Computed values

formula	symmetry	case	functional	remark	result
Co2Si	Pnma	randomly placed interstitial O atoms, 12.0 per 100 lattice sites, begun with parallel moments	GGA-PBEsol	-	density 7.38 g/cc; ΔV/V_0 vs. the defect-free crystal with equal site count (uncertainty ≥ 0.5 percentage points) 10.7 %
GaN	-	N_i-H_i complex, net magnetization 0 μB (q = +2), 1 μB (q = +1)	DD-r2SCAN	a lower electronic state was found; the pair isn't bound at some charges; such barriers missed their lab check, and real ones can be far lower	electron capture barrier E_b (classical, CCD, initial charge state q = +2) 1.23 eV; nonradiative electron capture barrier in the Marcus approximation, charge state +2 before capture 1.79 eV; classical h⁺ capture barrier (CCD curve crossing, q_initial = +1) 0.15 eV; Marcus activation energy for hole capture by the defect in charge state +1 0.16 eV
Si-N bond-breaking reaction in wet etching of silicon nitride by aqueous H3PO4 plus H3O⁺ (cluster model Si(OH)F2-NHSiH3)	-	microsolvated by 3 additional H2O, c(preassociated etchant) = 1 mol/L, associative path	ωB97M-V/C-PCM//B3LYP-D4	this method missed its lab check	G(reactant complex) − G(separated reactants) at 25 °C 39.8 kJ mol⁻¹; first transition-state free energy referenced to the reactants at infinite separation (silicon–oxygen bond formation, 25 °C) 63.0 kJ mol⁻¹; Gibbs free energy of the first intermediate (adduct) relative to the separated reactants at 25 °C 49.6 kJ mol⁻¹; G_rel of the 2nd TS (H transfer, 25 °C, reference: reactants at infinite separation) 65.4 kJ mol⁻¹; relative Gibbs energy of the adduct INT2 (25 °C, separated reactants as zero) 10.8 kJ mol⁻¹; Gibbs energy ΔG of the post-reactive complex relative to the reactants at infinite separation (25 °C) -37.7 kJ mol⁻¹
reaction RuCl4* + H* → RuCl3* + HCl* on Ru/Si-terminated CsCl-type RuSi(110) precovered with 12.3 H per nm²	-	simulation cell of 0.97 nm² in the surface plane	RPBE//rev-vdW-DF2	the surface itself rearranges; the layer rearranges into a higher form than its reference, and a lower one may exist	E_a relative to separately adsorbed reactants 0.08 eV
a single Cl adatom on Os(0001)	-	-	transition-state theory on RPBE with r2SCAN+rVV10's prefactor	the same calculation in r2SCAN+rVV10 missed its lab check on barriers	hopping rate per path in the easiest direction at 25 °C 9.7e+09 s⁻¹; hopping rate per path in the easiest direction at 100 °C 3.2e+10 s⁻¹; hopping rate per path in the easiest direction at 250 °C 1.2e+11 s⁻¹
silicon nitride wet-etch step in which aqueous F⁻ with NH4⁺ breaks the Si-N bond of the model cluster Si(NHSiH3)2(NH2)-NH2	-	microsolvated by 3 additional H2O, c(preassociated etchant) = 1 mol/L, associative path	r2SCAN-D4/SMD//B3LYP-D4	this method missed its lab check; the change with temperature is unreliable; ωB97M-V's Si-N barriers are far below those from measured etch rates	log10 of the pseudo-first-order Eyring rate constant per bond in s⁻¹ at 80 °C and 1 mol/L preassociated etchant 5.1
AuAl2	Fm-3m, cubic	dissolved Ca, rich limits from the elemental reference phases or the onset of spontaneous vacancy formation, neglecting secondary compound phases	RPBE on r2SCAN geometries	the same calculation in r2SCAN missed its lab check; may not be converged with the cell's size; this route is in doubt	equilibrium activation energy for diffusion by the Al vacancy mechanism, relative to its most stable site (Au-rich limit) 1.29 eV; equilibrium E_a for Al-vacancy-assisted diffusion from the ground-state site, Al-rich 1.92 eV
short-circuited Mo(110)/Hf0.5Zr0.5O2(001)/Mo(110) capacitor with a polar Pca2_1 film	-	8-cation-layer film, cation-ordered, strained bcc Mo electrodes matching the film, abrupt single domain, cubic fluorite taken as zero polarization, Nb in place of Mo in the top electrode's first plane	r2SCAN+rVV10	not checked against measurements; such voltages were far off in lab checks, mostly with the wrong sign	built-in potential difference at zero D field (electron SBH, top minus bottom) -0.46 V
the aqueous cleavage of the Ti-N bond of Ti(OH)3-NHTi(OH)3 (a cluster model of the oxidised surface of a nitride of Ti) by HCl	-	3 further explicit waters, etchant at 1 mol/L, its parts already together, a path on which the metal first binds the new group	r2SCAN-D4/SMD//B3LYP-D4	this method missed its lab check; includes the metal's uptake of water; the metal may hold too few waters; forms with a further bridge, which can be much lower, were left out	G(reactant complex) − G(separated reactants) at 25 °C -58.1 kJ mol⁻¹; free energy at 25 °C of the intermediate with the bond unbroken and a new non-aqua ligand on the metal centre, relative to the isolated reactants -55.7 kJ mol⁻¹
WC	P-6m2, hexagonal	Br trapped at a vacancy of W, Br coordinated by 6 C and 2 W, vacancy formation energy included, Br referenced to Br2 gas and removed W to elemental W	r2SCAN+rVV10 on rescaled r2SCAN geometries	not checked against measurements	energy of solution ΔE_sol (ZPE not included) 9.37 eV; ΔE_sol (with r2SCAN ZPE correction) 9.38 eV
BaZrO3 (perovskite, 8 f.u.) with Ga-for-Zr substitution (×1) and interstitial H (×1)	-	most stable configuration found, stress-free, Pm symmetry, pseudocubic setting (a ≤ b ≤ c)	r2SCAN+rVV10	this method missed its lab check; its symmetry isn't settled	ω_soft (E ∥ a) 118 cm^-1; soft-mode frequency ω_s in the b direction 123 cm^-1; soft-mode frequency ω_s in the c direction 111 cm^-1; soft-mode dielectric strength normalised to the sum over all polar phonons (E ∥ a) 0.25; relative contribution of the soft mode to the lattice dielectric constant along b 0.25; ratio of the soft-mode dielectric strength to the ionic permittivity along c 0.32
SiHN(CH3)2* dissociation into SiN(CH3)2* + H* on ScSi(010) (Sc/Si termination, c < a < b setting)	-	-	harmonic transition-state theory on optB88-vdW//rev-vdW-DF2	the same calculation in rev-vdW-DF2 missed its lab check on barriers	log₁₀ of the forward rate constant k_f (s⁻¹) at 200 °C 9.5; log₁₀ of the forward rate constant k_f (s⁻¹) at 300 °C 10.1; log₁₀ of the forward rate constant k_f (s⁻¹) at 400 °C 10.6; log10 of the reverse rate constant in s⁻¹ at 300 °C, per site at unit coverages 7.9
tetragonal SrTiO3	I4/mcm, tetragonal	Hg_Ti, spin state with total moment 0 μB for defect charge 0 and 1 μB for defect charge -1, metastable form of the defect at charge 0	HISS + one-dimensional multiphonon theory with HSE06 coupling	one charge is never the lowest (negative U); depends on the cell's size; may include a distortion of the host itself; other routes probably dominate; such values missed their lab check badly, and real capture can be far faster	direct MPE hole capture cross section at room temperature (initial charge -1) 7.5e-15 cm²
non-crystalline Ga-Zn oxide of metal composition Ga:Zn = 1:2	-	O atom (neighbours Ga at 1.83 Å (which has 3 O), Ga at 1.91 Å (5 O), Zn at 1.98 Å (4 O); 2.83 Å from the defect) at an O vacancy (charge +1; the missing O was bonded to 3 Ga and 1 Zn; nearest metals Ga at 1.7 Å, Ga at 1.9 Å, Ga at 2.3 Å, Zn at 2.4 Å and Ga at 3.1 Å)	r²SCAN	not checked against measurements; a learned potential made the glass; this form is never the stable one in HSE06	contact hyperfine parameter for O-17 -45.3 MHz; smallest-magnitude principal value of the ¹⁷O hyperfine tensor -35.2 MHz; oxygen-17 principal hyperfine parameter A of intermediate magnitude -35.7 MHz; principal ¹⁷O HFCC (largest in magnitude) -65.0 MHz
bare wurtzite ZnO(10-10) surface	-	Ti atom (in C9H21O3Ti; bonded to 3 O, and to 2 O and Zn of the surface) of the adsorbed product of the step Ti(OiPr)4 → Ti(OiPr)3* + OiPr*, θ = 0.75 nm⁻²	r2SCAN ΔSCF on r2SCAN+rVV10 geometries	its lab check passed, but had no case like this; its calibration, in a metal, may not carry over; the product may have lower forms; less sure, as electrons probably drifted into a level that the hole pulls down; less sure for a transition metal in a compound	Ti 2p3/2 core-level binding energy (CLBE, from the surface's pre-adsorption vacuum level, aligned to one measured peak) 462.88 eV
non-crystalline In-Ga oxide of metal composition In:Ga = 1:5	-	O atom (bonded to 1 In and 2 Ga at 1.82 to 2.14 Å) (the higher in coupling of 2 such), quenched sample no. 4, free of defects	LAK on r2SCAN geometries	such values missed their lab check; a learned potential made the glass	¹⁷O QCC (C_Q) 5.87 MHz